First-principles data

At the r2SCAN level, Se-doped β-Ga₂O₃ (C2/m, 4.17% of Ga sites substituted, 1.6×10²¹ cm⁻³) (neutral impurity under periodic boundary conditions, site surrounded by 4 O, site-symmetry group m (C_s), cell held at the undoped r2SCAN lattice, without spin-orbit coupling) (remark: not checked against measurements; another form is close in energy, and other methods may prefer it) shows a root-mean-square matrix element for electron scattering by dopants, multiplied by the cell volume, at wavevector transfer 0.67 Å⁻¹ and 1.21 eV from the band edge of 62 eV Å³.
At the r²SCAN+rVV10 level, Si-for-Se substitution in a freestanding 1T-phase SnSe₂ monolayer (remark: one charge is never the lowest in HSE06 (negative U); such values missed their lab check) shows an ε(-/2-) − E_v of 1.80 eV, an E_c − ε(-/2-) of -0.70 eV and a Fermi-level position of the -1/-2 charge-state transition, with the vacuum level as zero of -4.53 eV.
At the r²SCAN+rVV10 level, a loss peak (mostly the O-H stretch of OH bonded to Si; the higher in wavenumber of 2 such) in the infrared difference spectrum (after less before, reacting groups only, field normal to the surface, 20 cm-1 line width) of the step O-H* + SiMe3(OEt) → O-SiMe2(OEt)* + CH4 on amorphous SiO2 with 4.1 OH per nm² (1.5 nm² cell) (remark: not checked against measurements; one small patch, and a learned potential made the glass; the product may have lower forms) shows a lost infrared intensity, normalised to one cell and quoted for a single line of matching height of 60 km/mol.
According to r²SCAN ΔSCF on r²SCAN+rVV10 geometries, a C atom (bonded to H, 2 C and Co; one of 5 alike) of intact adsorbed CoCp(CO)2 on bare GaN(10-10) (coverage 1.01 per nm²) (remark: its lab check passed, but had no case like this) has an E_B(C 1s) (adsorbate-free surface E_vac = 0, calibrated to one experimental line) of 290.13 eV.
According to RPBE ΔSCF on r²SCAN+rVV10 geometries, a surface Ta atom (bonded to 3 N, and to 2 C and Mo of the adsorbate; level with the adsorbate-free surface's top heavy atom) beside reacted Mo(CO)6 (split into C5MoO5 (on Ta) and CO (on Ta)) on bare θ-TaN(0001), ending in Ta (1.12 nm⁻² coverage) (remark: its lab check passed, but had no case like this; the surface is metastable, as it has a lower form; its calibration, in a metal, may not carry over; other products may be lower) has a Ta 4f7/2 binding energy (referenced to the Fermi level, calibrated to one measured line) of 23.05 eV.
According to r²SCAN+rVV10, the reaction Si-O + H2 → Si-H + H-O of one molecule with one Si-O bond in amorphous-phase Hf₂Si₂O₅N₂ (one typical site, d(Si–O) = 1.66 Å, attacked Si bound to 2 O + 2 N, leaving O to 1 Si + 2 Hf, ∠(attacked–leaving–neighbor) = 92°, 97°) (remark: not checked against measurements; a learned potential made the glass; the search is unsure in glasses with a metal) has an energy of the pre-reaction complex relative to the gas-phase molecule and the bare glass of 0.90 eV.
At the HSE06 level, Mg on Ga's site next to a vacancy of P in zinc-blende GaP in F-43m (charge -3, spin 1/2, about Cs symmetry, nucleus: P with 4 Ga at 2.36 to 2.38 Å, 6.27 Å from the atom with the most spin, mean of 2 alike) (remark: the isotropic part lacks core polarization) shows a smallest-magnitude principal value of the ³¹P hyperfine tensor of 32.8 MHz, an intermediate-magnitude principal value of the ³¹P hyperfine tensor of 33.3 MHz and a largest-magnitude principal value of the ³¹P hyperfine tensor of 52.7 MHz.
According to PBEsol, the Ru(0001)/bcc Ta(110) CSL heterointerface containing Pd (A = 0.76 nm² per solute, coincidence lattice of 6:5 surface meshes, azimuthal rotation 19.5°, Ta strained by 0.2% and -1.8%) (remark: the same calculation in r2SCAN missed its lab check; an idealized interface, with no sites tried inside the Ta; the conductor would break within itself first) has an effect of solute on work of separation, per solute atom, Rice-Wang (positive = cohesion-enhancing, negative = embrittling), Ta-side fracture surface carrying the solute of -0.97 eV.
According to HSE06 (relaxed in HSE06), amorphous gallium zinc oxide (Ga:Zn = 5:1 in atomic ratio) with interstitial oxygen (peroxide site (stable at charge 0), O(1) coordinated by Ga 1.89 Å, O(2) by Ga 1.93 Å and Ga 1.96 Å) (remark: a learned potential made the glass; not checked against measurements, and a related check on crystals missed; one site in one model; a lower form of another sort isn't counted) has an E_c − ε(0/-) of 0.86 eV, an E_c − ε(-/2-) of 2.10 eV, an acceptor ionization energy (0/-) of 2.48 eV and an ε(-/2-) − E_v of 1.24 eV.
At the r²SCAN + Landauer transport level, Zn at the Σ3 symmetric tilt GB (coherent twin, plane (112), axis [11̄0]) in bcc W (occupying W lattice sites, 2.71 solutes per nm²) (remark: this method missed its lab check on pure metals' clean boundaries; the functionals differ widely on the added resistance; may not be converged) shows an impurity-induced excess boundary resistance (resistance × area) of 0.409 fΩ m², an area-specific resistance of 1.40 fΩ m², an electron reflection coefficient R (mean) of 54.0 % and an areal Landauer conductance of 0.3847 ×10¹⁵ S/m².
At the r²SCAN+rVV10 level, Mg and Si co-doped wurtzite AlN (8.33% and 8.33% of cation sites, respectively) (biaxially strained (+2%) (0001) film, single Al₄₀Mg₄Si₄N₄₈ SQS, coherent polarization reversal through the layered hexagonal phase) shows a mean anion–cation relative displacement of 1.109 angstrom and an anion effective charge Z_eff averaged over its displacement of -3.03 e.
At the HSE06 level, a Ga_Zr-Si_Zr pair in monoclinic zirconia (most stable geometry for each charge state) (remark: not checked against measurements) shows a formation enthalpy change ΔH_f of the defect (q = -1, E_F = E_VBM) at -1.5% hydrostatic volumetric strain of -41 meV, a formation enthalpy change ΔH_f of the defect (q = -1, E_F = E_VBM) at +1.5% hydrostatic volumetric strain of 54 meV, a formation enthalpy change of the defect in charge state -1 with -2% equibiaxial strain in the (001) plane, Fermi energy at the valence-band edge of -565 meV, a formation enthalpy change of the defect in charge state -1 with +2% equibiaxial strain in the (001) plane, Fermi energy at the valence-band edge of 338 meV, a formation energy relative to the unstrained crystal at -1% strain under [100] uniaxial stress, charge -1, Fermi energy at the valence band edge of -56 meV and a formation energy relative to the unstrained crystal at +1% strain under [100] uniaxial stress, charge -1, Fermi energy at the valence band edge of 61 meV.
At the r²SCAN ΔSCF on r²SCAN+rVV10 geometries level, a C atom (bonded to 3 H and Si; one of 3 alike) of intact adsorbed SiMe3(NMe2) on hydroxylated wurtzite ZnO(0001), with 5.6 bridging OH per nm² (coverage 0.92 per nm²) (remark: its lab check passed, but had no case like this; the slab has an unscreened polarization field; the slab's own field lowers the top's lines by roughly 0.2 eV against the substrate's; a bond of the surface opens) shows an E_B(C 1s) (adsorbate-free surface E_vac = 0, calibrated to one experimental line) of 288.40 eV.
According to optB88-vdW//rev-vdW-DF2, the dissociation of TiBr₄* into TiBr₃* and Br* on the Si-terminated C54 TiSi₂(111) surface precovered with 17.6 H atoms/nm² (A = 1.36 nm²) (remark: the same calculation in rev-vdW-DF2 missed its lab check on clean surfaces' barriers; the layer has a lower arrangement that the search missed; the surface itself rearranges; the search may have missed a lower arrangement of the layer; may include a further rebuilding of the surface; it binds differently on the clean surface) has a change in transition-state energy from the clean surface, with both energies relative to the gas of 0.97 eV.
At the r2SCAN level, the point defect Nb_Zr in zirconium nitride in Fm3̄m (remark: not checked against measurements) shows a Nb impurity formation energy, referenced to bulk Nb and bulk Zr of 1.61 eV.
According to ωB97X-D3(BJ), the product complex of the gas-phase protolysis Ru(MeCp)2 + HI → Ru(MeCp)I + MeCpH (singlet; MeCpH: 1-methylcyclopentadiene) has a molar entropy at 298 K and 1 bar referenced to the isolated reactants of -143.9 J/(mol K) and a sum of Hirshfeld charges on the atoms of the first reactant of 0.27 e.
At the PBE0-D3(BJ) on r²SCAN+rVV10 geometries level, the reaction Si-N + HBr → Si-Br + H-N of one molecule with one Si-N bond in Si₅₂N₅₆H₁₆ supercell representing Si-rich amorphous SiN:H with 13 at% H (at one 1.74 Å bond picked for a low transition state and for a low product, with the attacked Si bonded to 2 N and 2 Si, and the leaving N to 1 H and 2 Si at angles of 113° and 138° to the bond) (remark: the glass is a bond-switching model) shows a calculated Γ-point band gap of the cell before the molecule is introduced of 4.08 eV and a calculated cell bandgap at the Γ point with the molecule adjacent, prior to reaction of 4.09 eV.
At the rev-vdW-DF2 level, MoO₂Br₂* → MoO₂Br* + Br* on Mo(110) precovered with 14.3 Al/nm² (A = 1.12 nm²) shows a Mo-Br bond length in the transition state (breaking bond) of 3.09 angstrom, a ν‡ (magnitude of the imaginary frequency, fixed slab) of 29 cm^-1, a q_ads(TS), net Bader charge of -3.88 e and an E_ZPE(TS) − E_ZPE(IS) of -0.01 eV.
According to ωB97M-V//r²SCAN+rVV10, the reaction Hf* + 4 F* + 3 SiBr4(g) → Hf vacancy + HfFBr3(g) + 3 SiFBr3(g) at a top Hf atom (originally bonded to 6 F; already out on the surface, 6.3 Å from its lattice site) on F-terminated m-HfO₂(1̄11) (18.3 F nm⁻²) (surface: rebuilt, cell area: 1.31 nm²) (remark: r2SCAN+rVV10 missed its lab check on which materials etch; the surface has many rebuilt forms, and lower ones may exist; the surface is metastable, as it has a lower form) has a ΔE_overall per atom removed of 1.55 eV.
According to RPBE ΔSCF on r²SCAN+rVV10 geometries, a C atom (bonded to 3 H and Al; one of 2 alike) of intact adsorbed AlHMe2 on clean NiSi(010) surface (indexed in Pnma with b as the shortest axis) (0.89 nm⁻² coverage) (remark: its lab check passed, but had no case like this; the thin slab distorts; the surface is metastable, as it has a lower form; partly dissociated, with a bond stretched by over 18%; at best metastable, as a reacted form is lower) has a C 1s binding energy (referenced to the Fermi level, calibrated to one measured line) of 283.28 eV.
According to optB88-vdW on rev-vdW-DF2 geometries, an ordered monolayer of the carboxylic acid C13H26O2 (R-COOH → RCOO* + H*, R = dodecyl, H* on a surface anion) on clean MgO(100) surface (3.25 × 10¹⁴ molecules/cm², 2 per cell) (remark: not checked against measurements) has a grafting energy per molecule from the vapour onto the ungrafted surface (favourable when negative) of -2.81 eV.
According to r²SCAN on r²SCAN+rVV10 geometries, a surface Hf atom (bonded to 3 O and 4 F, and to P of the adsorbate; 2.1 Å below the adsorbate-free surface's top heavy atom) beside intact adsorbed PH3 on fluorinated m-HfO₂(1̄11) at a coverage of 18.3 F atoms nm⁻² (0.76 nm⁻² coverage) (remark: the surface is metastable, as it has a lower form; a bond of the surface opens) has an atoms-in-molecules (AIM) charge on Hf in the ground state of 2.67 e and a final-state Bader charge of Hf, including the core-hole charge of 2.79 e.
At the r2SCAN level, a Ga atom (bonded to 5 O; to 4 O without the defect; 3.59 Å from the defect) at an O vacancy holding one H (charge -1; as H on metal; the missing O was bonded to 1 Ga and 2 Zn; nearest metals Ga at 1.7 Å, Zn at 2.0 Å, Zn at 2.3 Å, Zn at 2.8 Å and Ga at 3.6 Å) in amorphous Ga-Zn-O with Ga:Zn = 1:1 (remark: not checked against measurements; a learned potential made the glass; it may ionize in a larger cell; metals trap two of the electrons; without the cell's charged background, about 0.2 eV higher per unit of positive charge; with the core hole its sign may differ) shows an initial-state ΔBE(Ga 1s) vs. the Ga mean in the defect-free film of 0.24 eV and a defect-induced initial-state shift in the Ga 1s binding energy of the same atom of -0.01 eV.
At the PBEsol level, a lone Cr ad-atom on Pt(100) (remark: the same calculation in r2SCAN+rVV10 missed its lab check on barriers) shows a ΔE_hop, easy direction of 1.065 eV and an E_a for exchange with a surface atom of 0.460 eV.